amorphous 1:3:6 indium-gallium-zinc oxide, Zn atom (bonded to 4 O; 3.97 Å from the defect) at interstitial H (charge +1; as a hydroxyl; nearest metals Zn at 2.3 Å, Ga at 2.5 Å, Ga at 2.6 Å, Zn at 2.7 Å and Ga at 3.1 Å) by HSE06 on r²SCAN geometries (remark: such values missed their lab check; a learned potential made the glass) → ⁶⁷Zn quadrupolar coupling constant C_Q 22.8 MHz
amorphous Ga-Zn oxide (Ga:Zn = 1:5), Zn atom (bonded to 4 O at 1.92 to 2.08 Å) (the lower in coupling of 2 such), defect-free, quenched sample 4 by HSE06 on r²SCAN geometries (remark: such values missed their lab check; a learned potential made the glass) → ⁶⁷Zn quadrupolar coupling constant C_Q -23.1 MHz
amorphous 2:1:2 indium-gallium-zinc oxide, Zn atom (bonded to 4 O; 3.94 Å from the defect) at an O vacancy with one H 2.2 Å away (charge -1; as H on metal; the missing O was bonded to 3 In and 1 Ga; the metals nearest to the vacant site are Ga at 1.6 Å, In at 2.2 Å, In at 2.5 Å, In at 2.5 Å and Ga at 3.4 Å) by r²SCAN (remark: such values missed their lab check; a learned potential made the glass; it may ionize in a larger cell; metals trap two of the electrons, and in HSE06 such forms are almost never as stable as charge +1) → ⁶⁷Zn quadrupolar coupling constant C_Q -23.4 MHz, asymmetry parameter η of the electric field gradient tensor 0.33
amorphous Ga-Zn-O with Ga:Zn = 1:2, Zn atom (bonded to 5 O; to 4 O without the defect; 3.74 Å from the defect) at interstitial H (charge -1; as a hydroxyl; nearest metals Ga at 2.3 Å, Zn at 2.4 Å, Zn at 2.6 Å, Zn at 2.7 Å and Zn at 3.0 Å) by HSE06 on r²SCAN geometries (remark: such values missed their lab check; a learned potential made the glass; metals trap two of the electrons, and in HSE06 such forms are almost never as stable as charge +1; includes a lasting rearrangement of the glass) → ⁶⁷Zn quadrupolar coupling constant C_Q 14.0 MHz
amorphous Ga-Zn-O with Ga:Zn = 2:1, Zn atom (bonded to 4 O; 3.95 Å from the defect) at interstitial H (charge -1; as H on metal; nearest metals Ga at 1.6 Å, Zn at 1.8 Å, Ga at 2.9 Å, Ga at 3.2 Å and Zn at 3.2 Å) by LAK on r²SCAN geometries (remark: such values missed their lab check; a learned potential made the glass; usually not the lowest form at this charge) → ⁶⁷Zn quadrupolar coupling constant C_Q -25.1 MHz
amorphous In-Ga-Zn oxide (In:Ga:Zn = 5:1:6), Zn atom (bonded to 5 O; to 6 O without the defect; 2.72 Å from the defect) at an O vacancy with one H 2.6 Å away (charge -1; as H on metal; the missing O was bonded to 2 In and 2 Zn; the metals nearest to the vacant site are In at 1.6 Å, In at 1.9 Å, Zn at 2.6 Å, Zn at 2.7 Å and Zn at 2.9 Å) by r²SCAN (remark: such values missed their lab check; a learned potential made the glass; it may ionize in a larger cell; metals trap two of the electrons, and in HSE06 such forms are almost never as stable as charge +1) → ⁶⁷Zn quadrupolar coupling constant C_Q -23.5 MHz, asymmetry parameter η of the electric field gradient tensor 0.75
amorphous 3:2:1 indium-gallium-zinc oxide, Zn atom (bonded to 3 O; to 4 O without the defect; 2.86 Å from the defect) at an O vacancy (charge +2; the missing O was bonded to 1 In, 2 Ga and 1 Zn; nearest metals In at 2.3 Å, Ga at 2.3 Å, Ga at 2.4 Å, Zn at 2.9 Å and Ga at 3.0 Å) by HSE06 on r²SCAN geometries (remark: such values missed their lab check; a learned potential made the glass) → ⁶⁷Zn quadrupolar coupling constant C_Q 44.9 MHz
amorphous In-Zn-O with In:Zn = 1:3, Zn atom (bonded to 4 O; 3.96 Å from the defect) at an O vacancy with one H 3.4 Å away (charge -1; as H on metal; the missing O was bonded to 4 Zn; the metals nearest to the vacant site are In at 1.8 Å, Zn at 1.9 Å, Zn at 1.9 Å, Zn at 2.7 Å and Zn at 3.1 Å) by HSE06 on r²SCAN geometries (remark: such values missed their lab check; a learned potential made the glass; it may ionize in a larger cell; metals trap two of the electrons, and in HSE06 such forms are almost never as stable as charge +1) → ⁶⁷Zn quadrupolar coupling constant C_Q 24.0 MHz
amorphous In-Zn oxide (In:Zn = 1:2), Zn atom (bonded to 4 O; 3.68 Å from the defect) at an O vacancy (charge +2; the missing O was bonded to 2 In and 2 Zn; nearest metals Zn at 1.9 Å, In at 1.9 Å, Zn at 2.0 Å, In at 2.5 Å and Zn at 3.0 Å) by r²SCAN (remark: such values missed their lab check; a learned potential made the glass) → ⁶⁷Zn quadrupolar coupling constant C_Q -12.0 MHz, asymmetry parameter η of the electric field gradient tensor 0.80
amorphous Ga-Zn-O with Ga:Zn = 1:1, Zn atom (bonded to 4 O; 2.88 Å from the defect) at an O vacancy holding one H (charge +1; as H on metal; the missing O was bonded to 3 Ga; nearest metals Ga at 1.9 Å, Ga at 2.4 Å, Ga at 2.8 Å, Zn at 2.9 Å and Zn at 3.4 Å) by LAK on r²SCAN geometries (remark: such values missed their lab check; a learned potential made the glass) → ⁶⁷Zn quadrupolar coupling constant C_Q 13.6 MHz
amorphous In-Zn-O with In:Zn = 1:5, Zn atom (bonded to 4 O at 1.90 to 2.16 Å), quenched sample no. 3, free of defects by HSE06 on r²SCAN geometries (remark: such values missed their lab check; a learned potential made the glass) → ⁶⁷Zn quadrupolar coupling constant C_Q 26.3 MHz
amorphous In-Ga-Zn oxide (In:Ga:Zn = 1:3:2), Zn atom (bonded to 3 O; 3.17 Å from the defect) at an O vacancy with one H 2.2 Å away (charge -1; as H on metal; the missing O was bonded to 3 Ga; the metals nearest to the vacant site are Ga at 1.6 Å, Ga at 1.6 Å, Ga at 2.5 Å, Ga at 3.2 Å and Ga at 3.3 Å) by LAK on r²SCAN geometries (remark: such values missed their lab check; a learned potential made the glass; metals trap two of the electrons, and in HSE06 such forms are almost never as stable as charge +1) → ⁶⁷Zn quadrupolar coupling constant C_Q 50.1 MHz
amorphous In-Zn-O with In:Zn = 2:1, Zn atom (bonded to 4 O; 2.42 Å from the defect) at two interstitial H from a split H2 (charge 0; as one H on metal and a hydroxyl; the metals nearest to either H are Zn at 1.6 Å, Zn at 2.4 Å, In at 2.5 Å, Zn at 2.6 Å and In at 2.7 Å) by HSE06 on r²SCAN geometries (remark: such values missed their lab check; a learned potential made the glass) → ⁶⁷Zn quadrupolar coupling constant C_Q -14.0 MHz
InGaZnO₄ with an amorphous structure, Zn atom (with a share of the trapped electrons; neighbours O at 1.94, 2.02 and 2.11 Å; nearest metal Ga at 2.58 Å; 1.56 Å from the defect) at an O vacancy with one H 2.3 Å away (charge -1; as H on metal; the missing O was bonded to 1 In and 2 Ga; the metals nearest to the vacant site are Ga at 1.5 Å, Zn at 1.6 Å, Zn at 2.3 Å, Ga at 2.5 Å and Ga at 3.0 Å) by HSE06 on r²SCAN geometries (remark: such values missed their lab check; a learned potential made the glass; metals trap two of the electrons, and in HSE06 such forms are almost never as stable as charge +1) → ⁶⁷Zn quadrupolar coupling constant C_Q -16.2 MHz, asymmetry parameter η of the electric field gradient tensor 0.80
amorphous 4:2:3 indium-gallium-zinc oxide, Zn atom (bonded to 4 O; to 5 O without the defect; 2.40 Å from the defect) at an O vacancy holding two H (charge 0; as two H on metals; the missing O was bonded to 1 In, 1 Ga and 2 Zn; nearest metals Ga at 1.6 Å, Zn at 1.9 Å, In at 2.5 Å, Zn at 2.7 Å and Zn at 3.4 Å) by r²SCAN (remark: such values missed their lab check; a learned potential made the glass) → ⁶⁷Zn quadrupolar coupling constant C_Q 30.3 MHz, asymmetry parameter η of the electric field gradient tensor 0.43
amorphous 1:2:1 indium-gallium-zinc oxide, Zn atom (with a share of the trapped electrons; neighbours O at 1.93, 2.00 and 2.05 Å; nearest metal Zn at 2.53 Å; 3.89 Å from the defect) at interstitial H (charge -1; as a hydroxyl; nearest metals Ga at 2.5 Å, In at 2.7 Å, In at 3.0 Å, Ga at 3.1 Å and Zn at 3.1 Å) by LAK on r²SCAN geometries (remark: such values missed their lab check; a learned potential made the glass; it may ionize in a larger cell; metals trap two of the electrons, and in HSE06 such forms are almost never as stable as charge +1) → ⁶⁷Zn quadrupolar coupling constant C_Q -14.3 MHz, asymmetry parameter η of the electric field gradient tensor 0.82